Computed values

Ti$_3$O$_5$ (space group C2/m), (001) slab, top layer O, then Ti
functional: r2SCAN+U
surface energy γ: 0.83 J m-2

V$_5$SiB$_2$ (space group I4/mcm), (001) slab, top layer a half layer of Si, then 2 V
functional: r2SCAN
surface energy γ: 3.03 J m-2

CoW$_3$B$_3$ (space group Cmcm), (100) slab, top layer CoW3B3, then CoW3B3
functional: r2SCAN
surface energy γ: 4.26 J m-2

MgZrO3 (space group R3c), (11-20) surface, ending in O over 2 O
functional: r2SCAN
surface energy γ: 1.70 J m-2